{"compound": "Ta₂MnFeIr₂Zn₂", "space_group": "P-4m2, #115", "method": "r2SCAN", "manganese site moment [μ_B]": 3.62, "iron site moment [μ_B]": -2.40}
{"compound": "Cu₃Mn(PO₄)₄", "space_group": "Pm, #6", "method": "r2SCAN+U", "manganese site moment [μ_B]": 3.19}
{"compound": "Hf₄MnFe₃", "space_group": "P4/mmm, #123", "method": "r2SCAN", "manganese site moment [μ_B]": 2.87}
{"compound": "Bi₃SiO₇", "space_group": "P6₃, #173", "method": "r2SCAN", "bismuth site moment [μ_B]": 0.03}
{"compound": "Ti6Ni7Zn16", "space_group": "Fm-3m", "method": "r2SCAN", "titanium site moment [μ_B]": 0.74}
{"compound": "Sc₂Zn₃Al", "space_group": "P6₃/mmc, #194", "method": "r2SCAN", "scandium site moment [μ_B]": 0.15}
{"compound": "TlCrGe2Br8", "space_group": "P-3", "method": "r2SCAN+U+rVV10", "chromium site moment [μ_B]": 2.88}
{"compound": "Ba2Sr3GaAl5", "space_group": "P-6m2", "method": "r2SCAN", "gallium site moment [μ_B]": 0.08}
{"compound": "Ce₂O₂S", "space_group": "P-3m1, #164", "method": "r2SCAN", "cerium site moment [μ_B]": 0.91}
{"compound": "CsCrGe₂Cl₈", "space_group": "P-3, #147", "method": "r2SCAN+U+rVV10", "chromium site moment [μ_B]": 2.72}
{"compound": "VSbO4", "space_group": "I41md", "method": "r2SCAN", "vanadium site moment [μ_B]": 1.51}
{"compound": "Fe₂Rh₃", "space_group": "I4/mmm, #139", "method": "r2SCAN", "iron site moment [μ_B]": 3.42}
{"compound": "NbV₂Ir₃", "space_group": "P4/mmm, #123", "method": "r2SCAN", "vanadium site moment [μ_B]": 0.79}
{"compound": "Li8PuO6", "space_group": "R-3", "method": "r2SCAN", "plutonium site moment [μ_B]": 3.57}
{"compound": "Cs₂AgPdO₄", "space_group": "Amm2, #38", "method": "r2SCAN", "silver site moment [μ_B]": 0.03, "palladium site moment [μ_B]": 0.38}
{"compound": "PbPu(AsO4)2", "space_group": "C2/m", "method": "r2SCAN", "plutonium site moment [μ_B]": 3.53}
{"compound": "Pd₅PtAg₄", "space_group": "P4/mmm, #123", "method": "r2SCAN", "platinum site moment [μ_B]": 0.38}
{"compound": "Mn₃Cr₂V(PO₄)₆", "space_group": "P1, #1", "method": "r2SCAN+U", "vanadium site moment [μ_B]": 0.85}
{"compound": "CuZnRuO₄", "space_group": "Imma, #74", "method": "r2SCAN+U", "ruthenium site moment [μ_B]": 1.19}
{"compound": "Co₃PaO₆", "space_group": "P-1, #2", "method": "r2SCAN+U", "protactinium site moment [μ_B]": 0.06}
{"compound": "MgNiPd₆", "space_group": "P4/mmm, #123", "method": "r2SCAN", "nickel site moment [μ_B]": 1.05}
{"compound": "Zr₂N", "space_group": "P-3m1, #164", "method": "r2SCAN", "zirconium site moment [μ_B]": 0.08}
{"compound": "trirutile LiV₂F₆", "method": "r2SCAN+U", "vanadium site moment [μ_B]": 1.92}
{"compound": "TaRuPt₂", "space_group": "I4/mmm, #139", "method": "r2SCAN", "tantalum site moment [μ_B]": -0.09, "ruthenium site moment [μ_B]": 0.87, "platinum site moment [μ_B]": 0.21}